{"formula": "Br8 In1 Na2 Pu1", "sg": "P2/m", "xc": "r²SCAN+U", "average QTAIM atomic volume of Na [Å3]": 9.9, "average QTAIM atomic volume of In [Å3]": 15.5, "average QTAIM atomic volume of Pu [Å3]": 22.0, "average QTAIM atomic volume of Br [Å3]": 40.9}
{"formula": "Co1 Nb1 Rh1 Zn1", "sg": "F-43m", "xc": "r2SCAN", "Fermi-level density of states [per eV per atom]": 0.41}